First-principles data

formula	symmetry	theory	electron band mass [m₀]
NiW3(PO4)6	P1, no. 1	r2SCAN+U	5.00